Computed values

PBEsol gives MgZrPdCd in F-43m, No. 216 a density of states within about 0.2 eV of the Fermi level of 0.512 states/eV per atom, a mean Fermi velocity of 4.156 10⁵ m/s, a shear modulus (Hill average) of 35.57 GPa, a Young's modulus (Hill average) of 96.22 GPa, an elastic constant C11 of 132.7 GPa and an elastic constant C12 of 96.82 GPa.
LDA predicts that MgAu2SiS4 in I-42m has a mean electron effective mass of 0.13 m_e.
HSE06+D3 gives F in Cmce, No. 64 (under 2 GPa) a volume of 13.1 Å³/atom.
HSE06 gives Mg2HgZnSe3S in Cm (at 1.5 GPa) a calculated band gap of 2.31 eV.
PET-OMat-S (machine-learned potential) gives RhPt2Cu4Ni in I4/mmm, No. 139 (biaxially strained by -1.5% in the (001) plane) a volume of 13.0 Å³/atom.
LDA gives In3SnBi in P21/m (remark: doubtful: it includes the strain energy of another functional's geometry) a formation energy of 0.04 eV/atom.
HSE06 predicts that MnAu8Cu2 in C2/m, No. 12 (remark: doubtful: it includes the strain energy of another functional's geometry) has a formation energy of -0.13 eV/atom.
PBEsol gives ordered PtNiGe1.5Si0.5 in Pm, No. 6 a volume of 14.4 Å³/atom.
GW (G0W0 from r2SCAN) predicts that C10H10O4Te2 in P-1, No. 2 has a calculated band gap of 4.65 eV.
r²SCAN predicts that 36H-SiC ([0001]–[11-20] shear strain: +2.25%) has an energy relative to the unstrained cell of 2.847 meV/atom and a shear stress of 3.923 GPa.
r²SCAN predicts that Hf5Pt3 in P-4m2, No. 115 has a density of 16.61 g/cm³, a mean distance to the nearest neighbour of 2.695 Å, a lattice constant a of 5.293 Å, a lattice constant c of 5.273 Å and a mean distance from the Hf site to its first shell of neighbours of 2.715 Å.
r2SCAN+rVV10 predicts that Si2Te3 in P-31m, No. 162 has a volume of 28.3 Å³/atom.